Calculated properties

clean Mo(110), reaction MoCl5 → MoCl4* + Cl* at a full inhibitor layer of CF3COOH (bound by CF3COOH → C2OF3* + O* + ½ H2; 3.9 per nm²), 1.54 nm² cell by optB88-vdW//r2SCAN+rVV10 (remark: not checked against measurements; a product has no bond to the surface, and might desorb; the inhibitors move aside, over an unknown barrier) → ΔEr for forming the adsorbed products from the non-interacting reactants -1.56 eV
Ru(0001) surface covered by disordered RuO2 with 3.8 OH/nm² (Ru native-oxide model), reaction [C2H3O2]* + Ru(tmm)(CO)3 → [C2H3O2]Ru(tmm)(CO)2* + CO (Ru(tmm)(CO)3 = tricarbonyl(trimethylenemethane)ruthenium) at a full inhibitor layer of acetic acid (bound by AcOH + OH* → C2H3O2* + H2O; 3.8 per nm²), 1.57 nm² cell by optB88-vdW//r2SCAN+rVV10 (remark: not checked against measurements; its electronic state is in doubt; one patch of a glass that a learned potential made) → ΔEr for forming the adsorbed products from the non-interacting reactants -0.55 eV, energy of the separated products relative to the separated reactants 0.71 eV
methyl-functionalized amorphous SiO2 (model of SiOCH) with 2.8 Si-CH3/nm² and 1.4 OH/nm², reaction OctPO3H2 → C8H18O3P* + H* (by O-H scission, opening one of the surface's Si-O bonds; OctPO3H2 = octylphosphonic acid), 2.90 nm² cell by r2SCAN+rVV10 (remark: not checked against measurements; one patch of a glass that a learned potential made; the slab may have a lower form) → ΔE, separated reactants → adsorbed products, annealed surface -0.29 eV
Si0.5Ge0.5(100)-(2×1) slab with every dimer atom bonded to a single Cl, etch step (*Ge)GeCl3 + *Ge-Cl → *Ge + *Ge + GeCl4(g) (GeCl4 leaving, with a neighbour's Cl; once the site has reacted with 2 Cl2), at a site where one Ge atom starts bonded to Cl at 2.24, Si at 2.38, Si at 2.38, Si at 2.43 Å, 1.22 nm² cell by RPBE//r2SCAN+rVV10 (remark: r2SCAN+rVV10 missed its lab check on desorption; includes the strain of a crowded layer; one random arrangement of the alloy) → reaction energy including product desorption -2.66 eV, desorption energy of the volatile product -0.16 eV
the reaction CH3NC(CH2)O* + O* → CH3NC(CH)O* + OH* on Ru(10-11) by r2SCAN+rVV10//rev-vdW-DF2 (remark: not checked against measurements) → ΔrE for separately adsorbed species 0.45 eV
clean silicon (001) surface with a 2×1 reconstruction, reaction SbH3(g) → SbH2* + H* (dissociative adsorption) at neighbouring atoms of two dimers in one row (bare Si and bare Si), 2.36 nm² cell by RPBE//r2SCAN+rVV10 (remark: not checked against measurements; a state with two lone dangling bonds may have a lower, spin-polarized form) → E(product) − E(separated reactants) -1.67 eV
reaction Mo(PF3)6* → Mo(PF3)5* + PF3* on Si-terminated tetragonal MoSi2(112) precovered with 15.7 Si per nm², 1.65 nm² cell by optB88-vdW//rev-vdW-DF2 (remark: this method puts whole depositions too far uphill; the surface itself rearranges; the layer rearranges into a lower form than its reference; the search may have missed a lower arrangement of the layer; the layer is metastable) → ΔrE for separately adsorbed species -0.79 eV
amorphous Al2O3 surface with an OH density of 7.2 nm⁻², reaction OH* + MeSH → SMe* + H2O (MeSH = methanethiol), 1.11 nm² cell by optB88-vdW//r2SCAN+rVV10 (remark: not checked against measurements; one patch of a glass that a learned potential made; the product isn't quite the equation's; the slab has a lower form) → energy of the separated products relative to the separated reactants 0.18 eV